{"formula": "Sn5SeTe4", "sg": "R-3m", "case": "(11-20) surface, 6.6 Å film", "xc": "r²SCAN", "work function [eV]": 4.36}
{"formula": "hcp Hf", "sg": "P63/mmc, hexagonal", "case": "(10-10) facet, 8.3 Å thick", "measured": "Hf (P63/mmc): work function 3.6 eV (thermionic)", "xc": "r²SCAN", "work function [eV]": 3.85}
{"formula": "BiSbSeTe2", "case": "As replacing Se in a sheet, substitution level 1/4", "xc": "GGA-PBE", "work function [eV]": 5.09}
{"formula": "3R-MoSSe", "case": "2D form, 4-layer stack", "xc": "PBE+D2", "remark": "doubtful", "work function [eV]": 5.74}
{"formula": "AuCu I", "case": "(110) facet, 8.0 Å thick", "xc": "RPBE", "work function [eV]": 4.32}
{"formula": "2H-NbS2", "sg": "P63/mmc", "case": "sheet, 3 layers", "xc": "PBE+D3(BJ)", "work function [eV]": 6.08}
{"formula": "Nb4C3", "sg": "R3m, rhombohedral", "case": "(11-20) facet, 6.2 Å thick", "xc": "GGA-PBE", "work function [eV]": 3.69}
{"formula": "fluorite-type CoSi2", "sg": "Fm-3m, cubic", "case": "(110) facet, 5.6 Å thick", "measured": "CoSi2 (Fm-3m): work function 4.62 eV (polycrystal)", "xc": "GGA-PBE", "work function [eV]": 4.67}
{"formula": "CoSi", "case": "(110) surface slab, around 10 angstroms thick, outermost cobalt swapped out for iridium", "xc": "LDA", "remark": "doubtful", "work function [eV]": 4.68}
{"formula": "Ti2MoAl", "sg": "Fm-3m, cubic", "case": "(110) facet, 8.9 Å thick", "xc": "GGA-PBE", "work function [eV]": 4.39}
{"formula": "CsCl-type MgRh", "sg": "Pm-3m, cubic", "case": "(110) facet, 10.9 Å thick", "xc": "GGA-PBE", "work function [eV]": 4.32}
{"formula": "Ge2SiC", "sg": "R3m", "case": "(11-20) surface, 7.1 Å film", "xc": "rSCAN", "work function [eV]": 4.72}